Computed values

Q: What does PBEsol ΔSCF on r2SCAN+rVV10 geometries give for a Zr atom (in a molecule with no bond to the surface; bonded to 4 N) of intact adsorbed Zr(NMe2)4 on α-cristobalite SiO2(101) with 2.4 OSiMe3 and 2.4 OH per nm² (coverage 0.61 per nm²) (remark: its lab check passed, but had no case like this; one of several forms of this termination; its calibration, in a metal, may not carry over; less sure for a transition metal in a compound)?
A: The binding energy E_b of the zirconium 3d5/2 level with respect to the vacuum level of the surface without adsorbates (calibrated to one measured line) is 184.27 eV.